| formula | symmetry | theory | volume [Å³/atom] |
|---|---|---|---|
| Hg3Mg3SeTe5 | P3m1 | DFT (PBEsol) | 32.8 |